Computed values

## ScInPo₂ (space group P-3m1, #164)
PET-MAD-S 1.6 (machine-learned potential) results
compression modulus: 32 GPa

## Ca2Fe2N3 (space group C2/m)
PET-OMat-S (machine-learned potential) results
compression modulus: 94 GPa

## TlMgBiI₆ (space group P312, #149)
DFT-PBEsol results
compression modulus: 15 GPa

## Pd₂AgSn (space group P4/mmm, #123), lattice fixed to that of Pd₂CuSn
HSEsol results
compression modulus: 237 GPa

## Ag₂CuAsTe₄ (space group I-4, #82)
PET-MAD-S 1.6 (machine-learned potential) results
compression modulus: 45 GPa

## MgCd2HgS4 (space group P3m1), on the lattice of MgCd2HgSe4
DFT-r2SCAN results
compression modulus: 32 GPa

## CoAg₅Al (space group I4mm, #107)
EAM (force field) results
compression modulus: 111 GPa

## Hf₈NiCu₃ (space group P4/mmm, #123)
PET-OMat-S (machine-learned potential) results
compression modulus: 120 GPa

## HfPtGe (space group Pnma)
PET-MAD-S 1.6 (machine-learned potential) results
compression modulus: 166 GPa

## Ag₄Zn₃ (space group I4/mmm, #139)
MACE-MPA-0 (machine-learned potential) results
remark: doubtful: it relaxed to a cell whose proportions differ from the given one's by over 8%
compression modulus: 77 GPa

## Ti₄InGeN₂ (space group P-6m2, #187)
PET-MAD-S 1.6 (machine-learned potential) results
compression modulus: 144 GPa

## ordered AlAs₀.₂₅Sb₀.₇₅ (space group I-42m, #121)
DFT-PBEsol results
compression modulus: 58 GPa

## Cs₂NaYbI₆ (space group Fm-3m, #225)
SevenNet-0 (machine-learned potential) results
compression modulus: 10 GPa

## K₂PdS₂ (space group Immm, #71)
DFT-r2SCAN results
compression modulus: 38 GPa

## Cd₃Mg₂Se₄Te (space group R3m, #160)
DFT-PBEsol results
compression modulus: 47 GPa

## MgCdHg₂Te₄ (space group I-4m2, #119)
MACE-MPA-0 (machine-learned potential) results
compression modulus: 34 GPa

## ordered La₃In₀.₇₅Al₀.₂₅ (space group P4/mmm, #123)
DFT-PBEsol results
compression modulus: 44 GPa

## MgGa₂Se₂S₂ (space group C2, #5)
DFT-r2SCAN results
compression modulus: 45 GPa

## Fe₆In₂N (space group P4/mmm, #123)
PET-OMat-S (machine-learned potential) results
compression modulus: 105 GPa

## Tl2PdSe2 (space group Immm)
PET-OMAD-S (machine-learned potential) results
compression modulus: 35 GPa

## Rh₈Ge (space group I4/mmm, #139)
PET-MAD-S 1.6 (machine-learned potential) results
compression modulus: 228 GPa

## Ta₄C₃P (space group R-3m, #166), lattice fixed to that of Zr₄C₃P
DFT-PBEsol results
compression modulus: 144 GPa

## Sc₄AuAg₂Al (space group R-3m, #166)
PET-OMAD-S (machine-learned potential) results
compression modulus: 90 GPa

## CdPI (space group Cmcm, #63)
r2SCAN+D3(BJ) results
compression modulus: 23 GPa

## Ni₃Fe (space group I4/mmm, #139)
DFT-PBEsol results
compression modulus: 224 GPa

## LuScCu₂O₂Se₂ (space group P4mm, #99)
DFT-PBEsol results
compression modulus: 98 GPa

## Ag₂CuAl (space group P4/mmm, #123)
PET-OMat-S (machine-learned potential) results
compression modulus: 99 GPa

## Sn₂CdO₂I₂ (space group C2/m, #12), lattice fixed to that of Pb₂CdO₂I₂
r2SCAN+rVV10 results
compression modulus: 23 GPa

## Pt₂ZnGe₂ (space group P-3m1, #164), at p = 8 GPa
HSEsol results
compression modulus: 195 GPa

## Ti₄WC₂N₃ (space group R3m, #160)
PET-OMat-S (machine-learned potential) results
compression modulus: 265 GPa

## ordered ZnS₀.₅Se₀.₅ (space group P3m1, #156)
Stillinger-Weber (force field) results
compression modulus: 84 GPa

## Pu₂Pt₂Ga (space group P4/mbm, #127)
DFT-PBEsol results
remark: not the ground state
compression modulus: 115 GPa